Computed values

Within r2SCAN+rVV10, HgK6Te4 in P6_3mc is found to have a largest e_33 over all crystal orientations of 0.56 C/m2, a max. k_t² of 27.0 %, a largest squared coupling factor of the thickness-shear mode of 36.5 % and a largest thin-film transverse piezoelectric coefficient e31,f of 0.85 C/m2.
Rb3Nb3O12B2 in P31m was studied in PBEsol, where its largest e_33 over all crystal orientations equals 4.17 C/m2, its highest longitudinal piezoelectric charge constant equals 42.1 pC/N, its g_33,max equals 122.3 mV m/N, its maximum shear piezoelectric coefficient equals 38.2 pC/N, its hydrostatic piezoelectric coefficient d_h equals 27.4 pC/N and its max. k_t² equals 46.2 %.
GaPO4 in C222_1 was studied in r2SCAN, where its largest e_33 over all crystal orientations equals 0.27 C/m2, its highest longitudinal piezoelectric charge constant equals 3.4 pC/N, its g_33,max equals 78.2 mV m/N, its maximum shear piezoelectric coefficient equals 7.3 pC/N, its hydrostatic piezoelectric coefficient d_h equals 0.0 pC/N and its max. k_t² equals 2.8 %.
Within PBEsol, SnCuNd3S7 in P6_3 is found to have a largest e_33 over all crystal orientations of 1.31 C/m2, a highest longitudinal piezoelectric charge constant of 36.3 pC/N, a g_33,max of 153.7 mV m/N, a maximum shear piezoelectric coefficient of 39.8 pC/N, a hydrostatic piezoelectric coefficient d_h of 7.7 pC/N and a max. k_t² of 11.2 %.
Pb3Cs4F10 in Pc was studied in r2SCAN, where its largest e_33 over all crystal orientations equals 0.62 C/m2, its highest longitudinal piezoelectric charge constant equals 36.1 pC/N, its g_33,max equals 246.9 mV m/N, its maximum shear piezoelectric coefficient equals 76.5 pC/N, its hydrostatic piezoelectric coefficient d_h equals 4.5 pC/N and its max. k_t² equals 7.4 %.
TbKRb2F6 in R3 was studied in PBEsol, where its largest e_33 over all crystal orientations equals 0.83 C/m2, its highest longitudinal piezoelectric charge constant equals 50.6 pC/N, its g_33,max equals 346.5 mV m/N, its maximum shear piezoelectric coefficient equals 47.0 pC/N, its hydrostatic piezoelectric coefficient d_h equals 26.9 pC/N and its max. k_t² equals 20.1 %.
Within PBEsol, Sr2Ge2TeO9 in I222 is found to have a largest e_33 over all crystal orientations of 0.62 C/m2, a highest longitudinal piezoelectric charge constant of 6.9 pC/N, a g_33,max of 63.3 mV m/N, a maximum shear piezoelectric coefficient of 17.4 pC/N, a hydrostatic piezoelectric coefficient d_h of 0.0 pC/N and a max. k_t² of 2.6 %.
Within PBEsol, VBiBa2O6 in Cmc2_1 is found to have a largest e_33 over all crystal orientations of 0.38 C/m2, a highest longitudinal piezoelectric charge constant of 3.9 pC/N, a g_33,max of 31.6 mV m/N, a maximum shear piezoelectric coefficient of 14.5 pC/N, a hydrostatic piezoelectric coefficient d_h of 6.7 pC/N and a max. k_t² of 0.9 %.